Calculated properties

Crystal, Space group, Functional, Remark, Energy of formation [eV/atom]
Ag2CuSbS4, "I-42m, no. 121", rMS-RPBEl, doubtful: it includes the strain energy of another functional's geometry, -0.01
ordered Mg0.5Zn0.5Ga3, "P4/mmm, no. 123", DFT-HSE06, -, 0.01
Sr2PdGa3, "Pmm2, no. 25", PET-OMAD-S (machine-learned potential), -, -0.58
LiAlI4, "I-4, no. 82", r2SCAN+D3(BJ), -, -1.24
W2MoSi, "Ama2, no. 40", DFT-HSE06, -, -0.15
Ru3Cu2Al5, "P2/m, no. 10", r2SCAN+rVV10, -, -0.62
Sr2IrGe, "R3m, no. 160", DFT-HSE06, doubtful: it includes the strain energy of another functional's geometry, -0.50
NaGeSb, "R3m, no. 160", AM05, doubtful: it includes the strain energy of another functional's geometry, -0.17
Cd3Hg2STe4, "R3m, no. 160", PET-OMAD-S (machine-learned potential), -, -0.29
BaCu3Si, "R3m, no. 160", PBEsol+SOC, doubtful: it includes the strain energy of another functional's geometry, -0.10
SbSCl, "P3m1, no. 156", RPA@r2SCAN, doubtful: it includes the strain energy of another functional's geometry, -0.55
TiNbC, R3m, DFT-PBEsol, -, -0.61